{"formula": "CoIn2TiO6", "sg": "R3, rhombohedral", "xc": "HSE06 hybrid DFT", "net spin moment [μB per atom]": 0.30}
{"formula": "TaCr3S8", "sg": "R-3m", "case": "spins up-up-down", "xc": "mBEEF", "net spin moment [μB per atom]": 0.17}
{"formula": "Pb3ZrTiSnO9", "sg": "Cm, monoclinic", "case": "-0.5% biaxial strain in the (010) plane", "xc": "mBJ", "remark": "doubtful", "conduction-band effective mass [m₀]": 2.31}
{"formula": "Al5AgSeS7", "sg": "R3m, rhombohedral", "xc": "DD-r2SCANH", "theoretical energy band gap [eV]": 2.73}
{"formula": "Co3Mo3Pt2", "sg": "Pmm2", "xc": "DFT (PBEsol)", "D_calc [g cm⁻³]": 13.32, "average nearest-neighbor distance ⟨dNN⟩ [Å]": 2.609, "a [Å]": 4.225, "lattice parameter b [Å]": 5.418, "cell length c [Å]": 4.657, "avg. NN distance at the Mo site (12 neighbors) [Å]": 2.666}
{"formula": "Hf2ZnAl", "sg": "P4/mmm, tetragonal", "xc": "HSE06 hybrid DFT", "remark": "doubtful: it includes the strain energy of another functional's geometry", "formation energy from the elements [eV/atom]": -0.24}
{"formula": "Hf3Ge4", "sg": "Cmcm, orthorhombic", "xc": "DFT (PBEsol)", "average volume per atom [Å³/atom]": 17.9}
{"formula": "MnFe8Ni3", "sg": "Pmmm", "case": "at 2.5 GPa", "xc": "r2SCAN meta-GGA", "average volume per atom [Å³/atom]": 11.5}
{"formula": "AuCu3-type uranium trialuminide", "case": "+2.25% uniaxial strain along [001]", "xc": "SevenNet-0 (machine-learned potential)", "remark": "not the ground state", "E_strain [meV/atom]": 2.370, "uniaxial normal stress (compression negative) [GPa]": 1.767}
{"formula": "ordered Sr0.5Ca0.5TiN2", "sg": "P4mm, tetragonal", "xc": "r2SCAN meta-GGA", "average volume per atom [Å³/atom]": 14.0}
{"formula": "Fe2MnNi", "sg": "Fm-3m, cubic", "xc": "HSE06 hybrid DFT", "average volume per atom [Å³/atom]": 13.1}
{"formula": "VNbMoMn", "sg": "P4_2/mmc, tetragonal", "xc": "r2SCAN meta-GGA", "remark": "doubtful: a missing or small moment may come from starting with too little spin, or none", "average volume per atom [Å³/atom]": 14.3}
{"formula": "Au6InGe", "sg": "Fmmm, orthorhombic", "xc": "MACE-MPA-0 (machine-learned potential)", "average volume per atom [Å³/atom]": 19.1}
{"formula": "ZrTiIr4Cu2", "sg": "P4/mmm", "case": "-2% biaxial strain in the (100) plane", "xc": "r2SCAN meta-GGA", "cell length c [Å]": 14.36, "D_calc [g cm⁻³]": 15.18, "average nearest-neighbor distance ⟨dNN⟩ [Å]": 2.628, "shortest Zr–neighbor distance in the first coordination shell [Å]": 2.691, "maximum distance from Zr to its first-shell neighbors [Å]": 2.810, "out-of-plane strain ε⊥ for the (100) orientation [%]": 2.204}
{"formula": "YGe2", "sg": "I4/mmm, tetragonal", "xc": "HSE12s", "electronic DOS in a window of about ±0.2 eV centered on the Fermi energy [states/eV per atom]": 0.474, "average Fermi velocity [10⁵ m/s]": 6.977}
{"formula": "AlIn3N3As", "sg": "Pm, monoclinic", "xc": "HSE06 hybrid DFT", "theoretical energy band gap [eV]": 0.00}